DFT results

Task: estimate the HSE06 ΔSCF on r2SCAN+rVV10 geometries result for an O atom (bonded to O and Si of the surface) of adsorbed atomic O on amorphous SiO2 surface with Si-CH3 species at an areal density of 4.1 nm⁻² (coverage 0.69 per nm²) (remark: its lab check passed, but had no case like this; one small patch, and a learned potential made the glass; at best metastable, as a reacted form is lower; a bond of the surface opens; less sure, as electrons probably drifted into a level that the hole pulls down).
Answer: O 1s binding energy (referenced to the vacuum level of the adsorbate-free surface, calibrated to one measured line) 538.23 eV and ΔEB(O 1s) relative to the substrate line 0.95 eV

Q: What does PBEsol ΔSCF on r2SCAN+rVV10 geometries give for a surface O atom (bonded to Hf, and to C of the adsorbate; accepting an H bond from O; 1.7 Å below the adsorbate-free surface's top heavy atom) beside intact adsorbed CF3COOH on amorphous HfO2 with a surface OH density of 6.7 nm⁻² (coverage 0.84 per nm²) (remark: its lab check passed, but had no case like this; one small patch, and a learned potential made the glass; at best metastable, as a reacted form is lower; a bond of the surface opens)?
A: The O 1s binding energy (referenced to the vacuum level of the adsorbate-free surface, calibrated to one measured line) is 536.18 eV and the ΔEB(O 1s) relative to the substrate line is 1.66 eV.

Task: estimate the HSE06 ΔSCF on r2SCAN+rVV10 geometries result for a surface O atom (bonded to H and Al, and to B of the adsorbate; 0.5 Å below the adsorbate-free surface's top heavy atom) beside reacted B2H6 (rearranged) on amorphous Al2O3 with 7.2 OH per nm² (coverage 0.90 per nm²) (remark: its lab check passed, but had no case like this; one small patch, and a learned potential made the glass; the surface is metastable, as it has a lower form; other products may be lower).
Answer: O 1s binding energy (referenced to the vacuum level of the adsorbate-free surface, calibrated to one measured line) 538.75 eV and ΔEB(O 1s) relative to the substrate line 2.76 eV